DFT results

Within r²SCAN+rVV10//rev-vdW-DF2, the reaction Ir(EtCp)(cod)* → Ir(cyclo[C(CHCH3)CHCHCHCH])(cod)* + H* on Ir(211) precovered with 1.1 (EtCp) per nm² (1.82 nm² cell, cod: 1,5-cyclooctadiene) (remark: the same calculation in rev-vdW-DF2 missed its lab check on clean surfaces' barriers; the layer rearranges into a higher form than its reference, and a lower one may exist; the search may have missed a lower arrangement of the layer; any barrier to entering the layer is left out) is found to have an Ea,app (from the gas-phase reactant) of -3.72 eV.
Within r²SCAN+rVV10//rev-vdW-DF2, the reaction Ru(cymene)(chd)* → Ru(cymene)* + chd* on Ru(10-15) precovered with 5.9 O per nm² (1.69 nm² cell, chd: 1,3-cyclohexadiene, cymene: p-cymene) (remark: the same calculation in rev-vdW-DF2 missed its lab check on clean surfaces' barriers; the barrier may be far too high, as the path may not begin at the reactant's lowest pose; the layer rearranges into a higher form than its reference, and a lower one may exist; the search may have missed a lower arrangement of the layer) is found to have an Ea,app (from the gas-phase reactant) of -3.04 eV and a change in transition-state energy from the clean surface, with both energies relative to the gas of 2.83 eV.
the reaction CH3CH(CH3)OH* → CH3CH(CH3)O* + H* on Mo(110) precovered with 2.9 (CH3)3CN per nm² (1.75 nm² cell) was studied in RPBE//rev-vdW-DF2 (remark: any barrier to entering the layer is left out), where its Ea,app (from the gas-phase reactant) equals 1.47 eV.
Within RPBE//rev-vdW-DF2, the reaction Rh(CH2CHCH2)(CO)2* → Rh(CH2CHCH)(CO)2* + H* on Rh(111) precovered with 7.9 O per nm² (1.01 nm² cell) (remark: the barrier may be too high, as the path starts above the reactants' lowest state; the layer rearranges into a higher form than its reference, and a lower one may exist; the search may have missed a lower arrangement of the layer) is found to have an Ea,app (from the gas-phase reactant) of 1.72 eV and a change in transition-state energy from the clean surface, with both energies relative to the gas of 2.14 eV.
SiI2N(C(CH3)(NCH3))(CH3)* + I* formation from SiI3N(C(CH3)(NCH3))(CH3)* on (110)-oriented, Co/Si-terminated CoSi2 was studied in optB88-vdW//rev-vdW-DF2 (remark: the same calculation in rev-vdW-DF2 missed its lab check; the saddle has no imaginary mode on a rigid slab; DFT didn't follow the whole path), where its Ea,app (from the gas-phase reactant) equals -1.07 eV.
the reaction Ni(tmeda)Cl2* → Ni(CH3N(CH2)CH2CH2N(CH3)CH3)Cl2* + H* on Ni/Si-terminated NiSi(111) precovered with 2.6 N(CH3)2 per nm² (1.54 nm² cell, tmeda: tetramethylethylenediamine) was studied in r²SCAN+rVV10//rev-vdW-DF2 (remark: the same calculation in rev-vdW-DF2 missed its lab check on clean surfaces' barriers; the barrier may be too low, as DFT didn't follow the whole path; may be bound too weakly, as this method favours another spin), where its Ea,app (from the gas-phase reactant) equals 0.63 eV.